Simulation summary

| Crystal | Symmetry | Case | Functional | Remark | Result |
|---|---|---|---|---|---|
| gas-phase reaction Se(NEtMe)2 → Se(NHMe)(NEtMe) + C2H4 | - | - | PBE0-D3(BJ) | not checked against measurements | ΔH‡_298K for a single step 258.5 kJ mol⁻¹; molar entropy of activation for one step at 298 K and 1 bar -5 J/(mol K) |
| gas-phase dissociative electron attachment e⁻ + TiMeF3 → TiF3⁻ + CH3 | - | - | CCSD(T)//ωB97X-D3(BJ) | not checked against measurements; spin-contaminated | thermodynamic threshold (T = 0 K) 1.53 eV |
| an O vacancy with added S near the interface of amorphous HfO2 on amorphous InGaZn4O7 | - | 0.6 Å into the amorphous InGaZn4O7 from interface 1 | HSE06 hybrid DFT | one site in one model; not checked against measurements | detachment energy of sulfur as a free atom, with the charge state staying at +1 3.25 eV; detachment energy of sulfur as a free atom, with the charge state staying at 0 4.78 eV |
| reaction Co(iPr-dad)2* → Co(CH3CH(CH3)NCHCNCH(CH3)CH3)(iPr-dad)* + H* on Co/Si-terminated CoSi(100) | - | iPr-dad: 1,4-diisopropyl-1,4-diazabutadiene | RPBE//rev-vdW-DF2 | - | ETS relative to the gas-phase reactant 1.06 eV |
| MeCHO adsorbed on bare Ru(0001) | - | coverage 0.99 per nm², intact | rev-vdW-DF2 | at best metastable, as a reacted form is lower in r2SCAN+rVV10 | shortest bond from adsorbate C to surface Ru 2.19 Å |
| CH2CH(a) → CH2C(a) + H(a) on the Si-terminated (111) face of NiSi2 | - | - | rev-vdW-DF2 | - | C-H bond length in the transition state (breaking bond) 1.79 Å; magnitude of the imaginary vibrational wavenumber at the saddle point, slab kept rigid 924 cm⁻¹; net QTAIM charge on the adsorbate in the transition state -1.77 e; zero-point vibrational energy correction to the forward reaction barrier -0.16 eV |
| α-quartz SiO2 | P3221 | C on Si's site next to Ge on Si's site, charge -1, spin 1/2, about C1 symmetry, nucleus: O with 1 Si at 1.60 Å and 1 Ge at 1.81 Å, 1.81 Å from the atom with the most spin | r2SCAN on HSE06 geometries | this charge is never the stable one; in a test radical the isotropic part was over 25% off the all-electron value | Fermi contact hyperfine coupling a_iso of ¹⁷O -58.5 MHz; anisotropic part b of the ¹⁷O hyperfine interaction (A∥ = a_iso + 2b) -5.98 MHz |
| monoclinic ZrO2 | - | copper on the zirconium site, charge +1, spin 1, about C1 symmetry, nucleus: Zr with 7 O at 2.07 to 2.19 Å, 4.46 Å from the atom with the most spin | HSE06 hybrid DFT | a lower, rearranged state exists | site spin magnetisation (Voronoi-cell integration) -0.020 electrons; local s-channel spin population (PAW-sphere projection) -0.003 electrons; p-projected spin magnetization within the atom's PAW sphere -0.001 electrons; integrated d spin density inside the atomic PAW sphere -0.015 electrons |
| (111)-oriented germanium in which every top surface atom carries one Cl atom | - | etch step (*Ge)3GeCl + HF(g) → (*Ge)3GeF + HCl(g) (HF replacing Cl), 1.25 nm² cell | RPBE//r2SCAN+rVV10 | r2SCAN+rVV10 missed its lab check on barriers | E_act (adsorbed reactants → TS) 1.41 eV; transition-state energy minus the sum of the isolated reactant energies 1.44 eV; transition-state energy relative to the adsorbed products 1.29 eV |
| the gas-phase dissociative ionization e⁻ + GeMe2(vinyl) → GeMe(vinyl)⁺ + CH3 + 2 e⁻ | - | - | ωB97M-V//ωB97X-D3(BJ) | not checked against measurements | thermodynamic threshold (T = 0 K) 9.78 eV |
| initially bare Al(110), after adsorbing 17.8 H per nm² | - | reaction H(g) → H(surface), 0.90 nm² cell | r2SCAN+rVV10 | this method missed its lab check; a rebuilt layer, which a real surface needn't reach | coverage-averaged reaction energy, 0 → this coverage -2.33 eV |
| dissociative electron ionisation of an isolated WO2(NH2)2 molecule into WO2(NH2)⁺, neutral NH2 and 2 outgoing electrons | - | - | B2GP-PLYP-D3(BJ)//ωB97X-D3(BJ) | not checked against measurements | thermodynamic threshold (T = 0 K) 12.82 eV |
| the reaction cyclo[CCHCHCHCH]* → CHCHCHCCH* on Si-terminated IrSi(011) (axes b < a < c) | - | - | harmonic transition-state theory on r2SCAN+rVV10//rev-vdW-DF2 | the same calculation in rev-vdW-DF2 missed its lab check on barriers; the barrier may be too low, as DFT didn't follow the whole path | log10(k1/s⁻¹), forward step, T = 200 °C 1.8; log10(k1/s⁻¹), forward step, T = 300 °C 3.7; log10(k1/s⁻¹), forward step, T = 400 °C 5.1; log10 kb(300 °C) in s⁻¹, backward reaction 5.4 |
| monoclinic HfO2 | P21/c | interstitial H next to interstitial N, net spin 1 μB at charge -1 and 0 μB at charge -2, in a metastable form at charge -2 | HISS | one charge is never the lowest (negative U); the same atoms are lower as another defect; this method missed its lab check | ε(-/2-) − Ev 3.42 eV; Ec − ε(-/2-) 3.16 eV |
| polar orthorhombic (Pca21) ZrO2 with Sc on 6.25% of the cation sites and compensating vacancies on 1.56% of the O sites | - | (001) film at 0% biaxial strain, one quasi-random Zr30Sc2O63 cell | r2SCAN+rVV10 | - | volumetric mass density 5.871 g/cm3; effective frequency of the polar phonons 305 cm⁻¹ |
| orthorhombic Pca2_1 HfO2 with Al and Y on 6.25% and 6.25% of the cation sites and compensating V_O on 3.12% of the O sites | - | stress-free, one quasi-random Hf28Al2Y2O62 cell, lowest unconstrained path found for polarization reversal in 32 formula units | r2SCAN+rVV10 | not checked against measurements; the polar phase is strongly distorted | ferroelectric switching barrier 27.5 meV per formula unit |